Simulation summary

Sn2SbS2I3 (Cmc21), sheet, 2 layers by LDA -> ionization potential 5.30 eV